First-principles data

formula, case, functional, remark, result
an O vacancy near the interface of amorphous Al2O3 on amorphous InGaZnO4, "2.4 Å into the amorphous InGaZnO4 from interface 1, total charge 0, reaction: the O vacancy + H2 → 2 H on its cations", r2SCAN+rVV10, one path at one site in one model; the H2 is bound to the site; may include a change elsewhere in the stack; not checked against measurements, reverse barrier 1.51 eV
N dangling bond (backed by two Si) near the interface of Si4O5N2 on Si(001), "4.6 Å into the amorphous Si4O5N2 from interface 2, total charge 0, reaction: N• + H2 → N-H + H", HSE, one path at one site in one model; not checked against measurements, reverse barrier 0.79 eV
"Si(100)-(2×1), with one Cl on each dimer atom", "etch step (*Si)2(*SiCl)Si• + IF5(g) → (*Si)2(*SiCl)SiF + IF4(g) (the dangling bond taking F from IF5), 1.18 nm² cell", HSE06-D3(BJ)//r2SCAN+rVV10 with a CCSD(T) cluster correction, this method missed its lab check on barriers; its electronic state is in doubt; semilocal DFT tends to lower or remove radicals' barriers, "reverse barrier (from the adsorbed products) 2.24 eV; overall barrier (largest rise from any state to a later one, desorption included) 0.54 eV"
V_O near the a-HfO2/a-InGaZnO4 interface, "0.7 Å into the amorphous HfO2 from interface 2, total charge 0, reaction: the O vacancy + H2 → 2 H on its cations", r²SCAN, one path at one site in one model; a lower spin state wasn't relaxed; not checked against measurements, reverse barrier 0.97 eV
a Ga dangling bond (backed by three N) near the interface of Si3N4 on GaN(1-100), "0.7 Å into the GaN from interface 1, total charge 0, reaction: Ga• + H2 → Ga-H + H", HISS, "one path at one site in one model; the end was held apart, and is no minimum; a doubtful saddle; no saddle lies above both ends; not checked against measurements", reverse barrier 0.00 eV
"H-covered silicon (001) surface with 2×1 periodicity, apart from the reaction site, containing one subsurface As atom just under the reaction site", "reaction Ge2H6(g) → GeH3* + GeH3* (dissociative adsorption) at the two atoms of one dimer (bare Si and bare Si), surface cell area 2.36 nm²", HSE06-D3(BJ)//r2SCAN+rVV10, r2SCAN+rVV10 missed its lab check on barriers; its electronic state is in doubt, reverse barrier 2.08 eV
"OH-terminated α-quartz SiO2(0001) (geminal silanols, 9.7 OH/nm²)", "etch step (*O)Si(OH)3 + H2O(g) + NH3(g) → *OH + NH3(g) + Si(OH)4(g) (H2O breaking the last Si-O back bond, with NH3 as the proton's relay; once the site has reacted with 1 H2O), 1.44 nm² supercell", RPBE//r2SCAN+rVV10, r2SCAN+rVV10 missed its lab check on barriers; other bonds change too, "reverse barrier (from the adsorbed products) 0.58 eV; overall barrier (largest rise from any state to a later one, desorption included) 1.04 eV"
"N-adatom 2×2 surface of AlN(0001), covered with H", "reaction SiH4(g) + H* → SiH3* + H2(g) (exchange with a surface group; the molecule's H atom bonds to the surface group's H atom, and the rest of the molecule stays on the surface) at a surface N adatom, surface cell area 1.00 nm²", r2SCAN+rVV10, not checked against measurements; the product isn't quite the equation's, reverse barrier (from the adsorbed products) 0.14 eV
"threefold-coordinated Ga with a dangling bond, bonded to two As and one O, near the interface of Al2O3 on the cation-terminated In0.5Ga0.5As(001) surface", "0.5 Å into the In0.5Ga0.5As from interface 2, the lower cation-terminated (001) face of In0.5Ga0.5As against Al2O3, total charge 0, reaction: Ga-H + H2O → Ga-OH + H2", r2SCAN+rVV10, "one path at one site in one model; an end point may not be fully relaxed; more than one step, with one saddle converged; the path dips below its end; the products have a lower arrangement; not checked against measurements", reverse barrier 0.43 eV
regular Hf–O bond near the interface between amorphous InGa3Zn2O8 and amorphous HfO2 on top of it, "1.6 Å into the amorphous HfO2 from interface 2, total charge 0, reaction: Hf-O + HF → Hf-F + H-O", RPBE, "one path at one site in one model; a doubtful saddle; no saddle lies above both ends; more than one step, with one saddle converged; not checked against measurements", reverse barrier 1.01 eV
near-interface Si dangling bond with two Si and one O back-bonds at SiO2 on Si-strained Si0.75Ge0.25(001), "0.7 Å into the Si0.75Ge0.25 from interface 2, total charge 0, reaction: Si• + H2O → Si-OH + H", HISS, "one path at one site in one model; the released atom ends up bonded, not free; an end point may not be fully relaxed; more than one step, with one saddle converged; not checked against measurements", reverse barrier 1.23 eV
V_O near the a-HfO2/a-InGaZn4O7 interface, "2.7 Å into the amorphous InGaZn4O7 from interface 1, total charge 0, reaction: the O vacancy + H2 → 2 H on its cations", r2SCAN+rVV10, one path at one site in one model; may include a change elsewhere in the stack; a lower spin state wasn't relaxed; not checked against measurements, reverse barrier 1.12 eV
an O vacancy near the interface of amorphous HfO2 on amorphous Al2O3, "1.9 Å into the amorphous HfO2 from interface 1, total charge +2, reaction: H in the O vacancy + H on a nearby anion → the vacancy + H2", HISS, one path at one site in one model; not checked against measurements, reverse barrier 2.75 eV
silicon dangling bond back-bonded to one oxygen and two germanium atoms near the interface of HfO2/SiO2 on Si0.75Ge0.25(001) biaxially strained to match silicon, "0.4 Å into the Si0.75Ge0.25 from interface 4, the lower (001) face of Si0.75Ge0.25 against SiO2, total charge 0, reaction: among the atoms of Si-Cl + H2O, a step that breaks Si-Cl and forms Si-O, Hf-Cl and Cl-H", r²SCAN, one path at one site in one model; a more direct path may be much lower; not checked against measurements, reverse barrier 1.40 eV
clean Ge(001)-2×1, "reaction BH3(g) → BH2* + H* (dissociative adsorption; BH2 goes to the Ge atom and H to the Si atom) at the two atoms of one dimer (bare Ge and bare Si), 2.56 nm² cell", RPBE//r2SCAN+rVV10, r2SCAN+rVV10 missed its lab check on barriers; other bonds change too, reverse barrier 0.25 eV
interface between SiO2 and Si(001), "Si dangling bond (backed by three Si, a model of the Pb1 centre) near the interface, 0.6 Å into the Si from interface 2, total charge +1, reaction: Si-H → bare Si + H in a nearby bond", HSE, one path at one site in one model; this method missed its lab check, reverse barrier 0.68 eV
near-interface O vacancy in a-Al2O3/β-Ga2O3(-201), "1.1 Å into the β-Ga2O3 from interface 1, total charge +2, reaction: H in the O vacancy + H on a nearby anion → the vacancy + H2", HSE, one path at one site in one model; not checked against measurements, reverse barrier 0.22 eV
"hydroxylated anatase TiO2(001), with 4.7 terminal OH per nm²", "etch step *Ti + *OH + HF(g) + HF(g) → *Ti-F + HF(g) + H2O(g) (HF turning OH into H2O, with a second HF as the proton's relay), 1.28 nm² cell", rev-vdW-DF2//r2SCAN+rVV10, not checked against measurements; other bonds change too, "reverse barrier (from the adsorbed products) 0.25 eV; overall barrier (largest rise from any state to a later one, desorption included) 0.83 eV"
O vacancy in the vicinity of the a-InGaZnO4/a-SiO2 interface (model no. 2), "2.3 Å into the amorphous InGaZnO4 from interface 1, total charge +2, reaction: H in the O vacancy + H on a nearby anion → the vacancy + H2", HISS, one path at one site in one model; an end point may not be fully relaxed; may include a change elsewhere in the stack; no saddle lies above both ends; not checked against measurements, reverse barrier 0.00 eV
"unsaturated bond on a Si atom bonded to three C atoms, close to the interface of SiO2 on 4H-SiC(1-100)", "0.3 Å into the 4H-SiC from interface 2, total charge 0, reaction: Si• + H2 → Si-H + H", RPBE, "one path at one site in one model; the end was held apart, and is no minimum; a doubtful saddle; no saddle lies above both ends; the same calculation in HSE06 missed its lab check", reverse barrier 0.00 eV
otherwise clean GaN(10-10), "reaction CH3* + H* → CH2* + H2(g) (elimination from an adsorbed fragment; the group's H leaves with the other site's H) at two bonded surface atoms (Ga-CH3 and N-H), 1.32 nm² cell", r2SCAN+rVV10, not checked against measurements; other bonds change too, reverse barrier (from the adsorbed products) 1.88 eV
•Ga≡N3 defect near the interface of SiO2 on polar-face GaN, "0.7 Å into the GaN from interface 1, the Ga face, (0001), of GaN against SiO2, total charge 0, reaction: among the atoms of Ga• + HCl, a step that breaks O-H and forms Ga-Cl", LC-ωPBE, one path at one site in one model; a more direct path may be much lower; an end point may not be fully relaxed; the end is hardly a minimum; the products have a lower arrangement; no saddle lies above both ends; not checked against measurements, reverse barrier 0.00 eV
V_O near the a-HfO2/a-In2O3 interface, "0.6 Å into the amorphous In2O3 from interface 1, total charge +1, reaction: H in the O vacancy → the vacancy + H on a nearby anion", r²SCAN, one path at one site in one model; the products have a lower arrangement; not checked against measurements, reverse barrier 1.17 eV; reaction energy (final less initial state) -0.05 eV
"NH2/NH-terminated β-Si3N4(0001) (6.0 NH2/nm², 6.0 NH/nm²)", "etch step (*N)2SiF2 + HCOOH(g) → (*N)SiF2(OCHO) + *NH (HCOOH breaking the Si-N back bond; once the site has reacted with 1 HF; the site also has a dative bond to *NH2), 1.50 nm² supercell", RPBE//r2SCAN+rVV10, r2SCAN+rVV10 missed its lab check on barriers; other bonds change too, reverse barrier 4.25 eV
otherwise H-covered Ge(001)-2×1, "reaction GeH4(g) → GeH3* + H* (dissociative adsorption; GeH3 goes to the Ge atom and H to the Sn atom) at the two atoms of one dimer (bare Ge and bare Sn), 2.56 nm² cell", HSE06-D3(BJ)//r2SCAN+rVV10 with a ωB97M-V cluster correction, r2SCAN+rVV10 missed its lab check on barriers; other bonds change too; the product isn't quite the equation's, reverse barrier 1.03 eV
O vacancy near the interface of monoclinic HfO2 with its (001) face on amorphous SiO2, "0.2 Å into the monoclinic HfO2 from interface 1, total charge +1, reaction: H in the O vacancy → the vacancy + H on a nearby anion", HSE, one path at one site in one model; a route with other bond changes is lower; an end point may not be fully relaxed; not checked against measurements, reverse barrier 0.63 eV
otherwise H-covered Ge(001)-2×1, "reaction BH3(g) → BH2* + H* (dissociative adsorption) at the two atoms of one dimer (bare Ge and bare Ge), 2.56 nm² cell", r2SCAN+rVV10, this method missed its lab check on barriers; other bonds change too, reverse barrier 0.28 eV
V_O near the a-Al2O3/a-InGa3Zn2O8 interface, "0.4 Å into the amorphous Al2O3 from interface 2, total charge +2, reaction: H in the O vacancy + H on a nearby anion → the vacancy + H2", HISS, "one path at one site in one model; the H2 is bound to the site; an end point may not be fully relaxed; the end is hardly a minimum; more than one step, with one saddle converged; not checked against measurements", reverse barrier 0.01 eV
"unsaturated bond on a Ge atom bonded to three other Ge atoms, close to the interface of Al2O3 on Ge(001)", "0.7 Å into the Ge from interface 1, the upper (001) face of Ge against Al2O3, total charge +1, reaction: Ge-H → bare Ge + H in a nearby bond", HSE, "one path at one site in one model; the bonds that change differ from those named; an end point may not be fully relaxed; more than one step, with one saddle converged; not checked against measurements", reverse barrier 0.11 eV
"fluorinated monoclinic ZrO2(-111), with 18.0 F per nm²", "etch step HCl(g) → Cl (on 1 Zr) + H (on 1 O) (HCl splitting its H-Cl bond, starting over Zr and O), 1.33 nm² cell", HSE06-D3(BJ)//r2SCAN+rVV10, "not checked against measurements; a higher saddle may lie on the way; the saddle covers only a later part of the step; the saddle covers only part of the step; the surface is metastable, as it has a lower form", reverse barrier 0.10 eV
pristine TiN(100) surface, "etch step *NH2 + *NH → *N + NH3(g) (NH3 forming from NH2 and a neighbouring NH; once the site has reacted with 3 HCl), surface unit cell of 1.16 nm²", r2SCAN+rVV10, not checked against measurements; a higher saddle may lie on the way; its electronic state is in doubt; the initial surface may have a lower form; the saddle covers only a later part of the step; the saddle covers only part of the step, reverse barrier (from the adsorbed products) 1.51 eV
"silicon dangling bond with two N neighbors and one O neighbor, near the interface between Si(001) and Si2N2O", "3.4 Å into the amorphous Si2N2O from interface 2, total charge 0, reaction: Si-H + HF → Si-F + H2", r²SCAN, one path at one site in one model; not checked against measurements, reverse barrier 2.21 eV